crystal  space group  functional  volume [Å³ per atom]
Ti3Fe2Co  P4/mmm  DFT-r2SCAN  13
tetragonal LaIrCN  P4/nmm, #129  DFT-r2SCAN  14
monoclinic Y₆Sn₂SbTe₃  C2/m, #12  r2SCAN+rVV10  30
tetragonal Sr₂Ir₄AlGe₃  P-4m2, #115  DFT-r2SCAN  19
Co5Ni3  I-4m2  DFT-r2SCAN  11
FeTa2S6  C2/m  r2SCAN+rVV10  19
Ba3MgGe2O8  P-3m1  DFT-r2SCAN  15
monoclinic Tl₂Cr₂GeSe₆  C2/m, #12  r2SCAN+rVV10  25
orthorhombic Ti₂Zn₅Al  Pbam, #55  DFT-r2SCAN  15
triclinic C₂H₁₀Ga₂Ge₄N₂O₁₂  P-1, #2  r2SCAN+rVV10  10
Rb2UO2S2  C2/m  r2SCAN+rVV10  24
monoclinic Mg₂PtSi₂  C2/m, #12  DFT-r2SCAN  17
rhombohedral Ba₄HfS₆  R-3c, #167  r2SCAN+rVV10  28
triclinic Li₆Co₂OF₁₁  P1, #1  r2SCAN+U  10
Au3GaSi  Cmcm  DFT-r2SCAN  25
monoclinic Tl₃Sr₂CeSe₆  C2/m, #12  r2SCAN+rVV10  30